- reaction Ru(dmpd)2* → Ru(CH3C(CH)CHC(CH2)CH3)(dmpd)* + H* on Ru(0001), dmpd: 2,4-dimethylpentadienyl: RPBE//rev-vdW-DF2 saddle-point energy with respect to the gaseous reactant 1.31 eV
- elementary step SiH4* → SiH3* + H* on F-covered Ir(211) with 14.6 preadsorbed F atoms per nm², simulation cell of 1.09 nm² in the surface plane: optB88-vdW//rev-vdW-DF2 (remark: the same calculation in rev-vdW-DF2 missed its lab check on clean surfaces' barriers; the layer has a lower arrangement that the search missed; counts from the reactant's rearranged layer; the top may be too high, as its layer is in a higher form than the reactant's; the barrier may be too low, as DFT didn't follow the whole path; any barrier to entering the layer is left out) saddle-point energy with respect to the gaseous reactant 0.15 eV
- the reaction CH3OH* → CH3O* + H* on Rh(211) precovered with 9.4 CO per nm², 1.07 nm² cell: optB88-vdW//rev-vdW-DF2 (remark: the same calculation in rev-vdW-DF2 missed its lab check on clean surfaces' barriers; the layer rearranges into a higher form than its reference, and a lower one may exist; any barrier to entering the layer is left out) saddle-point energy with respect to the gaseous reactant 0.20 eV
- reaction MoO2(acac)2* → MoO2(CH3C(O)CC(CH3)O)(acac)* + H* on Mo(110) precovered with 1.1 acac per nm², 1.75 nm² cell, acac: acetylacetonate: rev-vdW-DF2 (remark: this method missed its lab check on clean surfaces' barriers; the barrier may be far too high, as the path may not begin at the reactant's lowest pose; the search may have missed a lower arrangement of the layer) saddle-point energy with respect to the gaseous reactant -5.37 eV